Relaxed structures from a DFT study of interstitial O near the interface of SiO2 on the polar faces of 4H-SiC

They can include metastable forms and reference structures, such as a clean host or a free molecule. Learned potentials proposed many of the starting structures, and made any amorphous part.

A periodic cell (C91H8O64Si120, charge -1, net moment 1 μB), relaxed in r2SCAN:
283
Lattice="11.0972 0 0 -0.4268 11.089 0 -0.8096 0.6209 25.9901" pbc="T T T"
C 4.041 4.62 0.501
C 3.157 7.615 0.615
C 7.945 1.029 0.733
C 4.912 1.621 0.655
C 0.957 5.291 0.73
C 6.142 6.849 0.694
C 8.26 9.012 0.699
C 10.833 0.099 0.761
C 1.868 2.371 0.758
C 9.998 3.038 0.789
C 7.017 3.877 0.771
C 9.171 6.054 0.814
C 0.169 8.276 0.796
C 5.286 9.805 0.782
C 2.301 10.55 0.755
Si 3.608 2.887 1.232
Si 2.74 5.842 1.163
Si 6.579 2.163 1.342
Si 5.719 5.116 1.283
Si 7.838 7.307 1.346
Si 4.862 8.073 1.324
Si 1.882 8.807 1.332
Si 7.018 10.308 1.262
Si 1.442 0.65 1.374
Si 0.59 3.569 1.381
Si 8.722 4.305 1.384
Si -0.24 6.574 1.433
Si 9.967 9.486 1.369
Si 4.016 11.031 1.361
Si 9.617 1.352 1.491
C 2.738 5.834 3.122
C 6.581 2.141 3.231
C 3.605 2.888 3.161
C 5.714 5.1 3.188
C 7.861 7.308 3.23
C 4.865 8.061 3.21
C 1.892 8.795 3.224
C 7.021 10.301 3.186
C 4.02 11.025 3.24
C 1.454 0.658 3.256
C 9.588 1.377 3.327
C 0.605 3.599 3.261
C 8.721 4.346 3.258
C -0.234 6.562 3.286
C 9.986 9.51 3.253
Si 5.296 3.377 3.837
Si 2.327 4.117 3.818
Si 7.424 5.584 3.849
Si 4.436 6.331 3.818
Si 1.485 7.063 3.846
Si 6.578 8.561 3.83
Si 6.158 0.419 3.856
Si 3.171 1.168 3.853
Si 0.197 1.885 3.917
Si 8.285 2.622 3.885
Si 10.432 4.834 3.887
Si 9.568 7.794 3.883
Si 3.593 9.296 3.86
Si 0.606 10.016 3.874
Si 8.713 10.74 3.893
C 6.159 0.409 5.749
C 5.302 3.373 5.739
C 2.332 4.118 5.73
C 7.43 5.588 5.741
C 4.443 6.335 5.723
C 1.482 7.066 5.743
C 6.578 8.557 5.731
C 3.172 1.165 5.756
C 0.189 1.889 5.791
C 8.286 2.623 5.766
C 10.431 4.842 5.765
C 9.573 7.799 5.766
C 3.596 9.295 5.755
C 0.61 10.021 5.769
C 8.713 10.746 5.774
Si 1.47 0.66 6.402
Si 9.568 1.387 6.385
Si 6.574 2.13 6.376
Si 3.602 2.885 6.384
Si 0.628 3.621 6.379
Si 8.717 4.354 6.37
Si 5.718 5.103 6.358
Si 2.752 5.837 6.379
Si -0.227 6.571 6.369
Si 7.853 7.32 6.36
Si 4.873 8.06 6.368
Si 1.896 8.791 6.387
Si 9.999 9.524 6.397
Si 7.004 10.27 6.393
Si 4.026 11.018 6.388
C 8.722 4.354 8.245
C 5.717 5.108 8.24
C -0.222 6.578 8.243
C 7.853 7.328 8.235
C 1.47 0.665 8.29
C 9.568 1.387 8.255
C 6.572 2.122 8.257
C 3.605 2.881 8.281
C 0.635 3.624 8.255
C 2.75 5.838 8.275
C 4.877 8.061 8.262
C 1.897 8.793 8.276
C 10.002 9.531 8.28
C 7.005 10.275 8.283
C 4.026 11.017 8.283
Si 6.985 3.855 8.837
Si 9.153 6.11 8.829
Si 7.866 0.913 8.918
Si 4.873 1.648 8.942
Si 1.901 2.398 8.926
Si 10.03 3.102 8.853
Si 4.024 4.604 8.918
Si 1.043 5.343 8.91
Si 6.155 6.829 8.889
Si 3.179 7.563 8.917
Si 0.189 8.297 8.904
Si 8.287 9.042 8.906
Si 5.3 9.782 8.924
Si 2.325 10.519 8.919
Si -0.673 11.262 8.911
C 10.042 3.092 10.711
C 6.978 3.848 10.684
C 9.154 6.118 10.676
C 7.871 0.919 10.825
C 1.901 2.408 10.827
C 4.029 4.607 10.821
C 1.042 5.342 10.814
C 6.158 6.831 10.782
C 3.185 7.567 10.819
C 0.185 8.294 10.792
C 8.288 9.044 10.799
C 5.303 9.785 10.827
C 2.324 10.522 10.804
C -0.675 11.272 10.799
C 4.873 1.649 10.869
Si 8.725 4.352 11.111
Si 1.468 0.673 11.413
Si 5.764 5.092 11.389
Si -0.264 6.559 11.405
Si 7.873 7.298 11.395
Si 1.889 8.798 11.427
Si 10.005 9.542 11.406
Si 9.579 1.422 11.464
Si 6.601 2.164 11.453
Si 3.593 2.9 11.509
Si 0.595 3.621 11.459
Si 2.754 5.843 11.455
Si 4.893 8.062 11.468
Si 7.014 10.278 11.453
Si 4.018 10.997 11.495
C 8.733 4.338 12.834
C 1.474 0.676 13.259
C 5.809 5.083 13.259
C -0.291 6.533 13.305
C 7.893 7.27 13.288
C 1.869 8.797 13.297
C 10.009 9.556 13.272
C 7.016 10.279 13.34
C 9.578 1.448 13.436
C 6.618 2.18 13.373
C 0.557 3.627 13.396
C 2.773 5.859 13.351
C 4.91 8.059 13.402
C 4.02 10.981 13.421
C 3.578 2.921 13.469
Si 7.629 5.436 13.808
Si 8.354 2.877 13.896
Si 10.191 4.789 13.863
Si 4.542 6.301 13.909
Si 1.416 7.072 13.907
Si 9.589 7.813 13.857
Si 0.61 10.05 13.893
Si 6.174 0.44 13.982
Si 3.155 1.146 13.981
Si 0.224 1.877 13.998
Si 5.349 3.416 13.96
Si 6.654 8.524 13.975
Si 8.725 10.773 13.956
Si 2.233 4.198 14.051
Si 3.544 9.212 14.05
C 8.714 4.405 15.159
H 1.265 7.141 15.355
O 4.781 6.18 15.528
O 9.529 7.931 15.486
O 0.646 10.225 15.532
O 6.123 0.511 15.594
O 2.948 1.013 15.605
O 0.442 1.685 15.625
O 5.558 3.645 15.579
O 1.957 4.5 15.644
O 6.979 8.547 15.606
O 8.726 10.494 15.583
O 3.296 8.916 15.656
Si 1.494 0.57 16.224
H 8.7 4.439 16.247
Si 8.477 8.984 16.159
Si 5.171 4.929 16.494
Si 2.368 5.08 17.126
O 2.452 6.714 17.124
Si 3.049 8.226 17.133
Si 6.293 0.796 17.171
O 3.868 4.518 17.33
O 7.535 1.811 17.375
O 6.204 5.364 17.645
O 8.761 8.897 17.72
O 4.946 1.459 17.772
O 4.522 8.227 17.785
O 6.135 10.418 17.825
O 1.194 11.49 17.814
O 10.031 1.801 18.078
O 2.05 9.092 18.071
O 1.478 4.501 18.304
Si 8.57 2.243 18.553
Si 5.564 9.125 18.619
H -0.308 1.862 18.699
O 8.469 3.84 18.871
O 8.875 6.493 18.924
Si 1.446 10.33 18.94
Si 8.345 8.019 19.014
Si 4.536 2.269 19.134
O 6.738 8.122 19.065
O 3.03 2.722 19.155
Si 5.664 5.104 19.203
O 5.526 3.508 19.379
H 4.475 5.877 19.549
O 0.023 10.017 19.634
Si 1.626 3.514 19.665
Si 8.393 5.186 19.776
O 8.085 1.379 19.851
O 0.951 2.005 19.928
O 4.84 9.652 19.944
O -0.029 3.907 20.079
O 6.865 5.511 20.195
O 2.47 10.667 20.168
O 4.899 1.236 20.332
O 8.966 8.702 20.326
Si 4.018 10.824 20.662
Si 10.088 9.736 20.844
O 2.296 4.367 20.982
O 9.149 5.032 21.195
Si 8.648 1.165 21.34
O 9.297 11.033 21.406
Si 10.249 3.865 21.452
O 1.034 6.62 21.744
O 9.44 2.504 21.775
O -0.192 9.006 22.045
Si 1.557 5.128 22.188
O 4.48 10.669 22.217
O 7.339 0.892 22.282
O 0.212 4.278 22.639
Si 0.216 7.612 22.727
Si 5.588 11.486 23.082
O 9.966 6.846 23.239
O 2.465 5.42 23.522
O 5.195 1.52 23.879
O 1.175 7.896 24.013
O 8.806 4.468 24.125
O 4.145 3.687 24.249
O 9.759 2.032 24.333
O 5.03 5.989 24.299
O 3.946 8.212 24.267
O 6.683 8.208 24.283
O 2.375 10.122 24.336
O 8.68 10.374 24.337
O 6.112 10.594 24.319
O -0.022 11.219 24.339
O 2.589 1.595 24.381
Si 9.593 5.882 24.468
Si 3.641 5.151 24.591
Si 4.055 2.191 24.762
Si 5.308 7.501 24.812
Si 2.442 8.562 24.751
Si 7.298 9.646 24.833
Si 1.478 11.319 24.9
Si 9.612 11.619 24.884
Si 8.784 3.12 25.05
O 7.434 2.13 25.327
O -0.099 5.649 25.294
O 8.556 6.768 25.363
H 0.976 3.008 25.653
H 6.236 4.484 25.666
H -0.662 8.846 25.691
H 4.444 10.44 25.681

A periodic cell (C91H8O64Si120, charge -2), relaxed in r2SCAN:
283
Lattice="11.0972 0 0 -0.4268 11.089 0 -0.8096 0.6209 25.9901" pbc="T T T"
C 4.078 4.66 0.566
C 3.159 7.653 0.638
C 0.962 5.331 0.737
C 6.148 6.905 0.72
C 8.243 9.1 0.694
C 2.323 10.611 0.742
C 10.842 0.162 0.769
C 7.931 1.088 0.762
C 1.889 2.426 0.781
C 9.998 3.089 0.8
C 7.026 3.921 0.82
C 9.174 6.112 0.801
C 0.171 8.333 0.796
C 5.279 9.857 0.812
C 4.896 1.681 0.88
Si 2.76 5.871 1.17
Si 3.657 2.895 1.276
Si 5.738 5.16 1.323
Si 7.843 7.375 1.334
Si 4.862 8.129 1.339
Si 1.894 8.87 1.324
Si 6.996 10.38 1.289
Si 4.46 0.043 1.378
Si 1.466 0.703 1.369
Si 6.524 2.198 1.367
Si 0.601 3.607 1.387
Si 8.722 4.354 1.395
Si -0.232 6.624 1.423
Si 9.966 9.548 1.359
Si 9.61 1.404 1.5
C 2.741 5.87 3.141
C 3.593 2.943 3.231
C 5.728 5.14 3.226
C 7.871 7.353 3.232
C 4.868 8.095 3.233
C 1.897 8.835 3.229
C 7.021 10.344 3.212
C 1.467 0.697 3.264
C 9.597 1.418 3.343
C 6.609 2.186 3.289
C 0.611 3.638 3.276
C 8.734 4.39 3.277
C -0.229 6.602 3.286
C 9.991 9.553 3.254
C 4.018 11.037 3.291
Si 2.332 4.154 3.843
Si 4.442 6.364 3.829
Si 1.492 7.102 3.841
Si 6.582 8.599 3.835
Si 6.154 0.463 3.871
Si 3.187 1.205 3.867
Si 0.208 1.92 3.917
Si 8.293 2.662 3.905
Si 5.303 3.405 3.857
Si 10.44 4.872 3.889
Si 7.435 5.624 3.856
Si 9.576 7.835 3.878
Si 3.598 9.33 3.878
Si 0.615 10.056 3.869
Si 8.716 10.78 3.896
C 4.45 6.358 5.743
C 1.489 7.093 5.75
C 6.587 8.581 5.745
C 6.168 0.433 5.775
C 3.18 1.188 5.781
C 0.201 1.915 5.802
C 8.305 2.653 5.793
C 5.313 3.399 5.768
C 2.333 4.15 5.761
C 10.441 4.871 5.777
C 7.443 5.616 5.757
C 9.582 7.827 5.771
C 3.602 9.31 5.781
C 0.619 10.047 5.776
C 8.723 10.773 5.786
Si 1.481 0.684 6.404
Si 9.581 1.413 6.389
Si 6.588 2.154 6.382
Si 3.61 2.91 6.39
Si 0.636 3.647 6.385
Si 8.729 4.379 6.377
Si 5.729 5.126 6.365
Si 2.758 5.863 6.386
Si -0.218 6.597 6.367
Si 7.864 7.345 6.363
Si 4.882 8.079 6.375
Si 1.904 8.813 6.389
Si 10.01 9.55 6.394
Si 7.013 10.294 6.396
Si 4.034 11.038 6.392
C 7.867 7.341 8.246
C 1.48 0.677 8.3
C 9.581 1.398 8.268
C 6.587 2.135 8.272
C 3.616 2.894 8.296
C 0.643 3.636 8.269
C 8.734 4.368 8.261
C 5.732 5.121 8.255
C 2.762 5.854 8.289
C -0.211 6.592 8.251
C 4.892 8.072 8.276
C 1.907 8.806 8.286
C 10.014 9.544 8.287
C 7.019 10.287 8.296
C 4.038 11.027 8.297
Si 6.996 3.865 8.845
Si 9.166 6.121 8.831
Si 7.879 0.924 8.921
Si 4.888 1.658 8.941
Si 1.913 2.407 8.925
Si 10.04 3.112 8.856
Si 4.038 4.616 8.919
Si 1.056 5.355 8.909
Si 6.169 6.838 8.893
Si 3.193 7.576 8.917
Si 0.2 8.309 8.903
Si 8.301 9.053 8.906
Si 5.314 9.791 8.926
Si 2.335 10.53 8.917
Si -0.661 11.273 8.913
C 10.054 3.091 10.718
C 6.991 3.846 10.699
C 9.169 6.116 10.683
C 7.886 0.919 10.837
C 1.914 2.407 10.832
C 4.046 4.607 10.829
C 1.059 5.342 10.819
C 6.174 6.826 10.794
C 3.201 7.57 10.824
C 0.199 8.294 10.796
C 8.304 9.041 10.804
C 5.319 9.781 10.834
C 2.335 10.522 10.806
C -0.662 11.272 10.808
C 4.89 1.646 10.873
Si 8.738 4.35 11.112
Si 1.482 0.671 11.412
Si 5.779 5.088 11.398
Si 2.774 5.845 11.449
Si -0.249 6.557 11.398
Si 7.89 7.295 11.394
Si 1.903 8.798 11.42
Si 10.02 9.54 11.405
Si 7.031 10.273 11.448
Si 9.594 1.42 11.466
Si 6.614 2.158 11.46
Si 3.611 2.893 11.498
Si 0.608 3.618 11.451
Si 4.91 8.055 11.467
Si 4.029 10.993 11.482
C 8.747 4.325 12.837
C 1.49 0.663 13.264
C 5.827 5.065 13.281
C 2.797 5.851 13.348
C -0.274 6.52 13.299
C 7.912 7.256 13.289
C 1.885 8.786 13.294
C 10.025 9.546 13.275
C 7.036 10.262 13.336
C 9.596 1.437 13.449
C 6.631 2.16 13.398
C 0.573 3.614 13.39
C 4.931 8.037 13.41
C 4.03 10.965 13.404
C 3.596 2.9 13.456
Si 7.648 5.424 13.813
Si 9.609 7.799 13.85
Si 8.371 2.864 13.901
Si 10.209 4.778 13.856
Si 4.565 6.28 13.933
Si 1.432 7.059 13.893
Si 0.626 10.037 13.892
Si 6.182 0.404 13.965
Si 3.171 1.126 13.976
Si 0.246 1.866 13.999
Si 5.356 3.395 13.971
Si 2.264 4.175 13.998
Si 6.674 8.508 13.969
Si 3.567 9.197 14.029
Si 8.742 10.759 13.956
C 8.734 4.396 15.162
H 1.267 7.131 15.338
O 9.556 7.91 15.482
O 0.663 10.204 15.536
O 2.973 0.983 15.608
O 0.485 1.678 15.631
O 5.513 3.597 15.604
O 2.032 4.45 15.596
O 4.8 6.13 15.564
O 6.999 8.52 15.603
O 3.335 8.889 15.636
O 8.741 10.47 15.586
O 5.655 11.449 15.577
Si 8.498 8.956 16.147
Si 1.518 0.543 16.229
H 8.723 4.429 16.249
Si 5.181 4.878 16.543
Si 6.292 0.646 17.139
Si 2.379 5.066 17.051
O 2.41 6.685 17.078
Si 3.095 8.161 17.083
O 7.598 1.592 17.264
O 3.865 4.543 17.412
O 4.989 1.415 17.718
O 6.272 5.201 17.683
O 4.573 8.045 17.715
O 8.759 8.846 17.712
O 6.097 10.286 17.842
O 1.219 11.447 17.83
O 10.124 1.462 17.963
O 2.136 9.053 18.026
O 1.409 4.392 18.134
Si 8.676 2.01 18.392
H -0.242 1.789 18.505
O 8.716 3.633 18.535
Si 5.584 8.939 18.593
O 8.948 6.336 18.682
Si 8.399 7.847 18.934
Si 1.473 10.232 18.912
O 6.783 7.948 19.032
Si 4.557 2.123 19.122
O 2.994 2.509 19.15
Si 5.893 4.94 19.288
O 5.486 3.387 19.437
Si 1.873 3.628 19.515
Si 8.726 4.938 19.504
O 0.045 9.869 19.554
O 8.183 1.259 19.741
H 4.858 5.846 19.769
O 4.782 9.41 19.891
O 0.529 2.853 20.048
O 4.936 1.014 20.227
O 7.251 5.114 20.153
O 2.462 10.555 20.169
O 9.065 8.418 20.269
O 2.336 4.751 20.545
O 9.831 4.709 20.643
Si 4.031 10.62 20.63
Si -0.931 9.48 20.795
Si 8.743 0.969 21.232
Si -0.438 3.441 21.257
O 9.338 10.79 21.288
O 9.602 2.281 21.646
O 1.218 6.344 21.905
O -0.055 8.756 21.934
O 7.411 0.723 22.116
Si 1.964 4.777 22.203
O 4.559 10.472 22.152
O 2.985 3.316 22.32
O 0.507 3.952 22.445
Si 0.347 7.378 22.726
Si 5.577 11.524 22.898
O 5.111 1.75 23.069
O 10.002 6.715 23.169
Si 3.754 2.542 23.484
O 2.607 5.396 23.639
O 8.775 4.49 24.117
O 1.159 7.849 24.063
O 2.68 1.568 24.221
O 9.742 2.099 24.326
O 3.922 8.198 24.28
O 6.606 8.401 24.283
O 2.334 10.105 24.323
O 8.631 10.504 24.328
O 6.043 10.858 24.305
O 5.136 6.022 24.365
O -0.003 11.304 24.354
O 4.343 3.643 24.502
Si 9.573 5.888 24.472
Si 3.776 5.124 24.706
Si 5.308 7.561 24.842
Si 2.419 8.554 24.768
Si 7.213 9.84 24.83
Si 10.054 0.609 24.893
Si 1.539 11.383 24.876
Si 8.754 3.16 25.066
O 7.405 2.184 25.342
O -0.126 5.666 25.309
O 8.533 6.808 25.335
H 1.03 3.065 25.673
H 6.235 4.502 25.718
H -0.656 8.9 25.69
H 4.42 10.521 25.711

A periodic cell (C91H8O64Si120, net moment 2 μB), relaxed in r2SCAN:
283
Lattice="11.0972 0 0 -0.4268 11.089 0 -0.8096 0.6209 25.9901" pbc="T T T"
C 4.052 4.632 0.57
C 3.166 7.624 0.634
C 7.951 1.039 0.729
C 4.915 1.625 0.667
C 0.954 5.288 0.723
C 6.151 6.86 0.707
C 8.269 9.026 0.698
C 10.843 0.107 0.76
C 1.879 2.382 0.765
C 10.004 3.041 0.78
C 7.017 3.885 0.776
C 9.187 6.054 0.775
C 0.179 8.288 0.8
C 5.293 9.813 0.787
C 2.307 10.56 0.761
Si 2.752 5.859 1.187
Si 6.576 2.171 1.346
Si 3.618 2.9 1.255
Si 5.724 5.129 1.308
Si 7.842 7.329 1.345
Si 4.869 8.085 1.336
Si 1.892 8.821 1.343
Si 7.019 10.321 1.265
Si 1.449 0.66 1.377
Si 0.59 3.568 1.389
Si 8.725 4.308 1.375
Si -0.232 6.6 1.439
Si 9.972 9.501 1.374
Si 4.02 11.04 1.367
Si 9.622 1.358 1.491
C 2.736 5.842 3.137
C 6.587 2.146 3.235
C 3.609 2.891 3.179
C 5.724 5.108 3.207
C 7.873 7.313 3.227
C 4.87 8.067 3.221
C 1.896 8.803 3.233
C 7.026 10.307 3.188
C 4.025 11.029 3.247
C 1.459 0.665 3.26
C 9.593 1.383 3.327
C 0.609 3.604 3.265
C 8.727 4.354 3.252
C -0.232 6.569 3.284
C 9.992 9.518 3.256
Si 5.301 3.383 3.847
Si 2.331 4.122 3.827
Si 4.44 6.338 3.83
Si 6.582 8.569 3.835
Si 6.16 0.425 3.862
Si 3.175 1.173 3.863
Si 0.2 1.89 3.921
Si 8.289 2.629 3.886
Si 10.434 4.839 3.889
Si 7.43 5.59 3.856
Si 1.489 7.074 3.857
Si 9.571 7.806 3.89
Si 3.598 9.304 3.87
Si 0.61 10.025 3.88
Si 8.716 10.748 3.897
C 5.306 3.375 5.746
C 2.334 4.121 5.737
C 7.436 5.593 5.745
C 4.445 6.339 5.731
C 1.483 7.071 5.749
C 6.583 8.561 5.734
C 6.162 0.412 5.754
C 3.175 1.166 5.763
C 0.192 1.893 5.794
C 8.289 2.629 5.767
C 10.433 4.846 5.767
C 9.576 7.804 5.769
C 3.599 9.298 5.762
C 0.612 10.026 5.773
C 8.715 10.751 5.777
Si 1.473 0.664 6.406
Si 9.57 1.391 6.388
Si 6.579 2.133 6.381
Si 3.605 2.887 6.389
Si 0.63 3.624 6.382
Si 8.72 4.357 6.374
Si 5.723 5.106 6.363
Si 2.754 5.839 6.385
Si -0.226 6.575 6.374
Si 7.857 7.323 6.367
Si 4.877 8.062 6.374
Si 1.898 8.795 6.393
Si 10.002 9.529 6.402
Si 7.008 10.273 6.399
Si 4.029 11.021 6.394
C 8.721 4.355 8.248
C 5.72 5.11 8.243
C -0.223 6.581 8.246
C 7.853 7.331 8.24
C 1.47 0.667 8.292
C 9.567 1.388 8.258
C 6.574 2.124 8.261
C 3.606 2.882 8.284
C 0.634 3.626 8.257
C 2.751 5.841 8.278
C 4.88 8.063 8.266
C 1.897 8.796 8.278
C 10.002 9.533 8.283
C 7.006 10.277 8.289
C 4.028 11.017 8.288
Si 6.984 3.854 8.844
Si 9.154 6.111 8.833
Si 7.866 0.914 8.924
Si 4.877 1.647 8.944
Si 1.902 2.397 8.926
Si 10.029 3.103 8.854
Si 4.028 4.605 8.919
Si 1.044 5.345 8.911
Si 6.156 6.828 8.896
Si 3.181 7.567 8.917
Si 0.19 8.299 8.908
Si 8.288 9.043 8.912
Si 5.301 9.781 8.93
Si 2.325 10.52 8.921
Si -0.672 11.264 8.915
C 10.038 3.091 10.71
C 6.974 3.845 10.692
C 9.151 6.117 10.679
C 7.869 0.92 10.832
C 1.9 2.407 10.824
C 4.032 4.606 10.819
C 1.042 5.343 10.811
C 6.156 6.828 10.79
C 3.185 7.573 10.814
C 0.184 8.295 10.794
C 8.286 9.043 10.804
C 5.301 9.782 10.832
C 2.32 10.522 10.804
C -0.678 11.272 10.802
C 4.875 1.644 10.868
Si 8.719 4.353 11.113
Si 1.464 0.674 11.416
Si 0.59 3.62 11.449
Si 5.761 5.091 11.402
Si 2.758 5.849 11.441
Si -0.268 6.559 11.405
Si 7.871 7.297 11.402
Si 1.887 8.801 11.429
Si 10.003 9.542 11.411
Si 9.576 1.423 11.468
Si 6.596 2.162 11.467
Si 3.595 2.894 11.499
Si 4.891 8.06 11.475
Si 7.01 10.278 11.457
Si 4.012 10.995 11.495
C 8.729 4.332 12.835
C 1.47 0.673 13.263
C 5.808 5.076 13.28
C 2.781 5.864 13.323
C -0.295 6.53 13.302
C 7.892 7.266 13.294
C 1.866 8.795 13.3
C 10.006 9.555 13.276
C 7.011 10.277 13.342
C 9.577 1.448 13.437
C 6.61 2.175 13.398
C 3.58 2.909 13.446
C 0.555 3.622 13.376
C 4.908 8.051 13.413
C 4.009 10.974 13.416
Si 7.629 5.433 13.818
Si 8.35 2.874 13.903
Si 10.19 4.786 13.858
Si 4.54 6.295 13.931
Si 1.415 7.065 13.892
Si 9.587 7.812 13.864
Si 0.605 10.049 13.903
Si 6.157 0.426 13.987
Si 3.148 1.141 13.982
Si 0.223 1.878 13.998
Si 5.335 3.412 13.982
Si 2.248 4.19 13.973
Si 6.65 8.522 13.979
Si 8.72 10.775 13.954
Si 3.541 9.207 14.056
C 8.717 4.402 15.161
H 1.262 7.13 15.337
O 9.525 7.939 15.493
O 0.641 10.23 15.544
O 6.046 0.444 15.598
O 2.941 1.012 15.61
O 0.444 1.699 15.63
O 5.477 3.632 15.612
O 2.019 4.506 15.551
O 4.754 6.161 15.56
O 6.972 8.549 15.608
O 8.716 10.504 15.579
O 3.301 8.906 15.665
Si 1.486 0.575 16.236
H 8.708 4.435 16.248
Si 8.468 8.995 16.154
Si 5.134 4.917 16.552
Si 2.326 5.103 17.02
O 2.361 6.724 17.108
Si 3.024 8.213 17.132
Si 6.205 0.731 17.173
O 7.482 1.706 17.346
O 3.806 4.578 17.407
O 6.221 5.286 17.678
O 8.723 8.932 17.719
O 1.6 0.426 17.842
O 4.879 1.463 17.758
O 4.479 8.145 17.821
O 6.028 10.366 17.856
O 9.986 1.459 18.016
O 1.295 4.351 17.994
O 2.034 9.104 18.052
Si 8.585 2.123 18.448
H -0.35 1.744 18.536
O 8.715 3.747 18.532
O 8.917 6.459 18.722
Si 5.529 9.04 18.652
Si 1.435 10.316 18.945
Si 8.351 7.962 18.959
Si 4.486 2.237 19.143
O 6.737 8.044 19.054
O 2.922 2.622 19.222
Si 5.847 5.042 19.29
O 5.436 3.49 19.404
Si 1.717 3.689 19.428
Si 8.691 5.047 19.511
O 0.012 10.025 19.644
H 4.815 5.955 19.761
O 8.072 1.488 19.855
O 0.421 2.886 20.032
O 4.822 9.565 19.992
O 7.211 5.197 20.153
O 2.463 10.645 20.174
O 4.883 1.183 20.297
O 9 8.58 20.288
O 1.992 4.945 20.366
O 9.805 4.839 20.654
Si 4.017 10.775 20.676
Si 10.063 9.667 20.83
Si 8.668 1.18 21.322
Si -0.447 3.58 21.257
O 9.224 10.968 21.328
O 9.579 2.459 21.745
O 1.246 6.718 21.849
O 3.432 4.58 21.969
O -0.226 8.97 22.047
Si 1.897 5.19 22.089
O 4.509 10.69 22.224
O 7.359 0.958 22.282
O 0.579 4.147 22.375
Si 0.27 7.598 22.747
Si 5.603 11.537 23.082
O 10.021 6.745 23.166
O 2.295 5.547 23.8
O 5.197 1.569 23.869
O 8.831 4.457 24.104
O 1.072 8.009 24.11
O 9.76 2.023 24.324
O 4.117 3.732 24.332
O 5.017 5.997 24.346
O 3.934 8.225 24.277
O 6.674 8.227 24.297
O 8.693 10.37 24.336
O 6.131 10.638 24.315
O -0.008 11.218 24.339
O 2.589 1.609 24.385
Si 9.605 5.87 24.436
O 2.414 10.143 24.358
Si 3.592 5.197 24.651
Si 4.047 2.221 24.762
Si 5.294 7.512 24.818
Si 2.429 8.574 24.764
Si 7.297 9.666 24.828
Si 1.493 11.328 24.902
Si 9.626 11.615 24.88
Si 8.793 3.115 25.038
O 7.437 2.135 25.328
O -0.117 5.686 25.317
O 8.576 6.774 25.342
H 0.999 3.027 25.659
H 6.217 4.499 25.671
H -0.642 8.857 25.695
H 4.445 10.444 25.685
